Simulation summary

## CaCu2Ga2 (#129)
r2SCAN results
states at the Fermi level per eV per atom of its element (Ca 3d): 0.45
states at the Fermi level per eV per atom of its element (Cu 3d): 0.12
states at the Fermi level per eV per atom of its element (Ga 4s): 0.051
states at the Fermi level per eV per atom of its element (Ga 4p): 0.58

## Ca2Pd7Al12 (#174)
r2SCAN results
states at the Fermi level per eV per atom of its element (Ca 3d): 0.36
states at the Fermi level per eV per atom of its element (Pd 4d): 0.16
states at the Fermi level per eV per atom of its element (Al 3p): 0.36

## La2RhPt (#38)
r2SCAN results
states at the Fermi level per eV per atom of its element (La 5d): 0.62
states at the Fermi level per eV per atom of its element (La 4f): 0.055
states at the Fermi level per eV per atom of its element (Rh 4d): 0.15
states at the Fermi level per eV per atom of its element (Pt 5d): 0.085

## Ta14NbIr (#65)
r2SCAN results
states at the Fermi level per eV per atom of its element (Ta 5d): 0.86
states at the Fermi level per eV per atom of its element (Nb 4d): 0.93
states at the Fermi level per eV per atom of its element (Ir 5d): 0.28

## YIrGa (#62)
r2SCAN results
states at the Fermi level per eV per atom of its element (Y 4d): 0.56
states at the Fermi level per eV per atom of its element (Ir 5d): 0.40
states at the Fermi level per eV per atom of its element (Ga 4s): 0.038
states at the Fermi level per eV per atom of its element (Ga 4p): 0.50

## Ag2TiV2Te6 (C2/m)
r2SCAN+rVV10 results
states at the Fermi level per eV per atom of its element (Ag 4d): 0.013
states at the Fermi level per eV per atom of its element (Ti 3d): 0.18
states at the Fermi level per eV per atom of its element (V 3d): 0.60
states at the Fermi level per eV per atom of its element (Te 5s): 0.004
states at the Fermi level per eV per atom of its element (Te 5p): 0.17

## RhPd3Si2 (#26)
r2SCAN results
states at the Fermi level per eV per atom of its element (Rh 4d): 0.45
states at the Fermi level per eV per atom of its element (Pd 4d): 0.13
states at the Fermi level per eV per atom of its element (Si 3p): 0.19

## Mg17AuAl11 (#8)
r2SCAN results
states at the Fermi level per eV per atom of its element (Au 5d): 0.064
states at the Fermi level per eV per atom of its element (Al 3p): 0.31

## Yb2W2C3 (#12)
r2SCAN results
states at the Fermi level per eV per atom of its element (Yb 5d): 0.22
states at the Fermi level per eV per atom of its element (Yb 4f): 2.84
states at the Fermi level per eV per atom of its element (W 5d): 0.34
states at the Fermi level per eV per atom of its element (C 2p): 0.10

## Sr2Pt6BP (#166)
r2SCAN results
states at the Fermi level per eV per atom of its element (Sr 4d): 0.15
states at the Fermi level per eV per atom of its element (Pt 5d): 0.30
states at the Fermi level per eV per atom of its element (B 2p): 0.15
states at the Fermi level per eV per atom of its element (P 3p): 0.37

## Rh2Zn5Ga (#55)
r2SCAN results
states at the Fermi level per eV per atom of its element (Rh 4d): 0.59
states at the Fermi level per eV per atom of its element (Zn 3d): 0.012
states at the Fermi level per eV per atom of its element (Ga 4s): 0.062
states at the Fermi level per eV per atom of its element (Ga 4p): 0.42

## YAu4Sn2 (#166)
r2SCAN results
states at the Fermi level per eV per atom of its element (Y 4d): 0.81
states at the Fermi level per eV per atom of its element (Au 5d): 0.11
states at the Fermi level per eV per atom of its element (Sn 5s): 0.054
states at the Fermi level per eV per atom of its element (Sn 5p): 0.58

## HgIn2ThBr6 (P1)
r2SCAN+rVV10 results
states at the Fermi level per eV per atom of its element (Hg 5d): 0.001
states at the Fermi level per eV per atom of its element (In 5s): 0.043
states at the Fermi level per eV per atom of its element (In 5p): 0.041
states at the Fermi level per eV per atom of its element (Th 6d): 0.005
states at the Fermi level per eV per atom of its element (Th 5f): 0.004
states at the Fermi level per eV per atom of its element (Br 4p): 0.004

## Zr2Ni2Bi (#127)
r2SCAN results
states at the Fermi level per eV per atom of its element (Zr 4d): 0.54
states at the Fermi level per eV per atom of its element (Ni 3d): 0.22
states at the Fermi level per eV per atom of its element (Bi 6s): 0.030
states at the Fermi level per eV per atom of its element (Bi 6p): 0.13

## NbNi3Zn2 (P4/mmm)
r2SCAN results
states at the Fermi level per eV per atom of its element (Nb 4d): 0.88
states at the Fermi level per eV per atom of its element (Ni 3d): 0.48
states at the Fermi level per eV per atom of its element (Zn 3d): 0.008

## Fe3InGe2 (P6/mmm)
r2SCAN results
states at the Fermi level per eV per atom of its element (Fe 3d): 0.48
states at the Fermi level per eV per atom of its element (In 5s): 0.003
states at the Fermi level per eV per atom of its element (In 5p): 0.18
states at the Fermi level per eV per atom of its element (Ge 4s): 0.043
states at the Fermi level per eV per atom of its element (Ge 4p): 0.14

## VFe4Zn (#216)
r2SCAN results
states at the Fermi level per eV per atom of its element (V 3d): 0.30
states at the Fermi level per eV per atom of its element (Fe 3d): 0.26
states at the Fermi level per eV per atom of its element (Zn 3d): 0.009

## Y5Sb4S (#71)
r2SCAN+rVV10 results
states at the Fermi level per eV per atom of its element (Y 4d): 0.36
states at the Fermi level per eV per atom of its element (Sb 5s): 0.002
states at the Fermi level per eV per atom of its element (Sb 5p): 0.083
states at the Fermi level per eV per atom of its element (S 3p): 0.031

## Ti2Pd9Cu (#123)
r2SCAN results
states at the Fermi level per eV per atom of its element (Ti 3d): 0.45
states at the Fermi level per eV per atom of its element (Pd 4d): 0.52
states at the Fermi level per eV per atom of its element (Cu 3d): 0.25

## MnSbSe (P21/c)
r2SCAN results
states at the Fermi level per eV per atom of its element (Mn 3d): 0.11
states at the Fermi level per eV per atom of its element (Sb 5s): 0.018
states at the Fermi level per eV per atom of its element (Sb 5p): 0.39
states at the Fermi level per eV per atom of its element (Se 4p): 0.14

## Mg3HfZr (#186)
r2SCAN results
states at the Fermi level per eV per atom of its element (Hf 5d): 0.94
states at the Fermi level per eV per atom of its element (Zr 4d): 0.81

## NiAu6 (#12)
r2SCAN results
states at the Fermi level per eV per atom of its element (Ni 3d): 1.48
states at the Fermi level per eV per atom of its element (Au 5d): 0.094

## LaAcNi2Sb2 (P-3m1)
r2SCAN results
states at the Fermi level per eV per atom of its element (La 5d): 0.44
states at the Fermi level per eV per atom of its element (La 4f): 0.045
states at the Fermi level per eV per atom of its element (Ac 6d): 0.53
states at the Fermi level per eV per atom of its element (Ac 5f): 0.040
states at the Fermi level per eV per atom of its element (Ni 3d): 0.22
states at the Fermi level per eV per atom of its element (Sb 5s): 0.002

## Ni2InO4 (#227)
r2SCAN+U results
states at the Fermi level per eV per atom of its element (Ni 3d): 0.41
states at the Fermi level per eV per atom of its element (In 5s): 0.004
states at the Fermi level per eV per atom of its element (In 5p): 0.009
states at the Fermi level per eV per atom of its element (O 2p): 0.50

## Sr2PtGa7 (P-4m2)
r2SCAN results
states at the Fermi level per eV per atom of its element (Sr 4d): 0.30
states at the Fermi level per eV per atom of its element (Pt 5d): 0.30
states at the Fermi level per eV per atom of its element (Ga 4s): 0.057
states at the Fermi level per eV per atom of its element (Ga 4p): 0.26

## Sc4V2Al3C3 (#15)
r2SCAN results
states at the Fermi level per eV per atom of its element (Sc 3d): 0.58
states at the Fermi level per eV per atom of its element (V 3d): 0.93
states at the Fermi level per eV per atom of its element (Al 3p): 0.33
states at the Fermi level per eV per atom of its element (C 2p): 0.10

## Ti5Ge4 (P41212)
r2SCAN results
states at the Fermi level per eV per atom of its element (Ti 3d): 1.05
states at the Fermi level per eV per atom of its element (Ge 4s): 0.006
states at the Fermi level per eV per atom of its element (Ge 4p): 0.093

## Ca3Y2TaN6 (#12)
r2SCAN results
states at the Fermi level per eV per atom of its element (Ca 3d): 0.15
states at the Fermi level per eV per atom of its element (Y 4d): 0.096
states at the Fermi level per eV per atom of its element (Ta 5d): 0.041
states at the Fermi level per eV per atom of its element (N 2p): 0.97

## TaRu (#51)
r2SCAN results
states at the Fermi level per eV per atom of its element (Ta 5d): 0.51
states at the Fermi level per eV per atom of its element (Ru 4d): 0.28

## MgPd2Ag6 (C2/m)
r2SCAN results
states at the Fermi level per eV per atom of its element (Pd 4d): 0.20
states at the Fermi level per eV per atom of its element (Ag 4d): 0.038

## Zr7Co3 (P63mc)
r2SCAN results
states at the Fermi level per eV per atom of its element (Zr 4d): 0.81
states at the Fermi level per eV per atom of its element (Co 3d): 0.50

## Zr2CuAg (#99)
r2SCAN results
states at the Fermi level per eV per atom of its element (Zr 4d): 0.73
states at the Fermi level per eV per atom of its element (Cu 3d): 0.059
states at the Fermi level per eV per atom of its element (Ag 4d): 0.036